{"formula": "10-cation-layer rutile (P42/mnm) TiO2(001) slab in vacuum", "case": "uncovered surfaces", "xc": "r2SCAN+rVV10", "remark": "not checked against measurements", "mean d(M–O_2c) at the surface [Å]": 1.86, "mean Bader charge q_B of μ_2-O at the surface [e]": -1.13, "mean d(M–O_3c) at the surface [Å]": 1.96, "mean Bader charge q_B of μ_3-O at the surface [e]": -1.14}
{"formula": "FeB-type TiSi", "sg": "Pnma", "xc": "RPBE + Boltzmann transport", "remark": "the same calculation in r2SCAN missed its lab check", "a-axis phonon-limited resistivity at 295 K [μΩ cm]": 22.6, "ρ_ph along the b axis at 295 K [μΩ cm]": 22.4, "electrical resistivity due to phonon scattering at 295 K, current along c [μΩ cm]": 21.9, "direction-averaged phonon-limited resistivity at 295 K [μΩ cm]": 22.3}
{"formula": "CHF2CF2⁻ + CH2F⁺ ion-pair channel of gas-phase CHF2CF2CH2F under electron impact", "case": "parent molecule: 1,1,2,2,3-pentafluoropropane", "xc": "CCSD(T)//ωB97X-D3(BJ)", "remark": "not checked against measurements", "0 K thermochemical threshold energy [eV]": 11.44}
{"formula": "reaction Ti(C6H6)2(g) + Al(CH3)3(g) → TiAl(s) + 2 C6H6(g) + 3/4 C2H4(g) + 3/2 CH4(g)", "xc": "optB88-vdW//rev-vdW-DF2", "remark": "this method missed its lab check, putting depositions too far uphill", "ZPE-uncorrected reaction energy (electronic energies only) [eV]": -0.88, "Gibbs free energy of reaction at 200 °C and 1 bar partial pressure of each gas [eV]": -1.97, "Gibbs free energy of reaction at 300 °C and 1 bar partial pressure of each gas [eV]": -2.20, "Gibbs free energy of reaction at 400 °C and 1 bar partial pressure of each gas [eV]": -2.43}
{"formula": "Ge", "sg": "No. 227", "case": "chromium interstitial at an intrinsic-type stacking fault with (111) fault plane, charge state +1, relative to its most stable bulk site", "xc": "r2SCAN (VASP)", "remark": "not checked against measurements", "site energy at 0.0 Å from the fault center with 6 Ge neighbors [eV]": 0.234, "site energy at 1.6 Å from the fault center with 6 Ge neighbors [eV]": -0.086, "site energy at 1.6 Å from the fault center with 2 Ge neighbors [eV]": 0.249, "site energy at 4.5 Å from the fault center with 4 Ge neighbors [eV]": -0.026, "site energy at 5.3 Å from the fault center with 4 Ge neighbors [eV]": -0.005, "site energy at 11.1 Å from the fault center with 4 Ge neighbors [eV]": 0.002}
{"formula": "Si–N bond scission by aqueous HF/H3PO4 in the SiN_x model cluster Si(NHSiH3)2F-NHSiH3", "case": "3 additional explicit water molecules, 1 M preassociated etchant, associative pathway", "xc": "ωB97M-V/SMD//B3LYP-D4", "remark": "this method missed its lab check", "IM3 adduct electronic energy (vs. free reactants) [kJ/mol]": -112.5, "electronic energy of the fourth transition state relative to the separated reactants (2 H transfers) [kJ/mol]": -86.4, "ΔE_elec of adduct IM4 relative to the isolated reactants [kJ/mol]": -151.2, "ΔE_elec(separated reactants → TS5, Si–N bond breaking) [kJ/mol]": -97.2, "electronic energy change from the isolated reactants to the product complex [kJ/mol]": -132.8}
{"formula": "amorphous HfO2 with 6.7 OH per nm²", "case": "Sn atom (in C8H25N4Sn; bonded to 4 N, and to 2 O of the surface) of reacted Sn(NMe2)4 (turned into C8H25N4Sn (with H from the slab, on Hf and O)), coverage 0.84 per nm²", "xc": "HSE06 ΔSCF on r2SCAN+rVV10 geometries", "remark": "not checked against measurements; one small patch, and a learned potential made the glass; other products may be lower", "core-level Sn 3d5/2 binding-energy shift (relative to Sn bonded to 4 N in gaseous Sn(NMe2)4) [eV]": -0.28}
{"formula": "gas-phase ligand exchange Ti(N(CH3)2)4 + BH3 → TiH(N(CH3)2)3 + BH2N(CH3)2", "xc": "ωB97X-D3(BJ)", "Ti–N bond distance (reacting bond, first reactant) [Å]": 1.90, "Mayer bond order of the reacting Ti-N bond in the first reactant": 0.96, "Hirshfeld partial charge on the Ti atom of the first reactant [e]": 0.51, "length of the reacting B–H bond in the second reactant [Å]": 1.20, "BO_Mayer(B–H) of the reacting bond in reactant 2": 0.98, "B Hirshfeld charge (reactant 2) [e]": 0.18}